Formula & Symmetry & observed & Theory & Result \\
\hline
CsRbAu2I6 & I-4m2 & - & HSEsol & volume 40 Å^3/atom \\
cesium tin fluoride & Cmcm, no. 63 & - & r²SCAN+rVV10 & incompressibility 22 GPa \\
MnLiP & P4/nmm, no. 129 & density = 3.05 g/cm³ (MnLiP type, measured density) & r²SCAN & ρ_calc 3.14 g cm⁻³; decomposition energy (negative if stable) -109 meV atom⁻¹; cohesive energy E_c 3.50 eV atom⁻¹ \\
GdBeSi & I41md & - & r²SCAN & largest atom-resolved magnetic moment 7.19 Bohr magnetons; saturation magnetization 1.65 T; magnitude of the spin polarisation of the Fermi-level density of states 45 %; energy gain of the FM state over the most stable alternative spin configuration 4.5 meV per magnetic atom \\
LuPt & P63/mmc & - & GGA-PBE & ρ_calc 13.53 g cm⁻³; decomposition energy (negative if stable) 55 meV atom⁻¹; cohesive energy E_c 6.07 eV atom⁻¹; D(E_F) 0.36 per eV per atom \\
Cu₂NaRbO₄ & Cmmm, no. 65 & - & r²SCAN+rVV10 & magnetic moment per atom 0.0 Bohr magnetons per atom \\
Pb2LuTaO6 & C2/c & - & r²SCAN & ρ_calc 10.16 g cm⁻³; decomposition energy (negative if stable) 21 meV atom⁻¹; cohesive energy E_c 6.09 eV atom⁻¹ \\
In₂TlF₇ & Cmmm, no. 65 & - & HSE & calculated E_g 5.2 eV \\
Bi₂TlCl₇ & Cmcm, no. 63 & - & GGA-PBE & volume 38 Å^3/atom \\
Li₂GeP₂ & I4̄2d, no. 122 & - & HSE & calculated E_g^dir 1.86 eV; ρ_calc 2.68 g cm⁻³; decomposition energy (negative if stable) -8 meV atom⁻¹ \\
Gd2Co5B2 & R-3m & - & r²SCAN & volume 12 Å^3/atom \\
CrCo₂Br₆ & Pnnm, no. 58 & - & PBE+U & magnetic moment per atom 0.0 Bohr magnetons per atom \\